Computed values

When Ga5PAs2Sb2 (#119) is calculated with SevenNet-0 (machine-learned potential), the lowest q = 0 optical phonon frequency ν_opt (minus sign if imaginary) is 38.90 cm^-1.

When NbMnRuIr (#216) is calculated with DFT (PBEsol), the lowest q = 0 optical phonon frequency ν_opt (minus sign if imaginary) is 176.1 cm^-1.